1. Lu3Ir (space group Pnma): r²SCAN+rVV10 net spin moment 0.00 μB/atom
2. PtIn31Te16Se32(110) surface (space group Cm): r²SCAN+rVV10 (remark: may be polar) surface formation energy 0.46 J/m2